Compound, Case, Functional, Remark, Result
lone tantalum adatom on otherwise adsorbate-free β-Si3N4(0001), -, HSE06+D3(BJ)//r2SCAN+rVV10, "the same calculation in r2SCAN+rVV10 missed its lab check on metal adatoms; the surface is metastable, as it has a lower form", adatom binding energy relative to the free atom (negative = bound) -8.812 eV
hydroxylated anatase TiO2(001) slab with 4.7 terminally bound OH per nm² of surface, "surface Ti atom (bonded to 4 O, and to O of the adsorbate; 1.4 Å below the adsorbate-free surface's top heavy atom) beside adsorbed atomic O, coverage 0.78 per nm²", r2SCAN+rVV10, the real surface's full reconstruction is left out; a bond of the surface opens, smallest bonded Ti–O distance 1.76 Å; Ti-O bond length (max) 2.03 Å; length of the Ti-O bond to the adsorbed species 2.07 Å
Be on Ta's site in amorphous Ta39Al14N47, mean over sites, PBEsol on r2SCAN geometries, not checked against measurements; a learned potential made the glass, substitution energy relative to bulk Be and bulk Ta 1.26 eV
product complex of the gas-phase abstraction Ti(CH3CH(CH3)O)4 + OH → Ti(CH3CH(CH3)O)3(CH3C(CH3)O) + H2O, doublet, ωB97X-D3(BJ), -, r(C–H) of the scissile bond 2.17 Å; Mayer bond index of the C-H bond that the reaction cleaves 0.09; distance between the O and H atoms that become bonded in the reaction 0.98 Å; Mayer bond order (MBO) of the O–H bond created during the reaction 0.93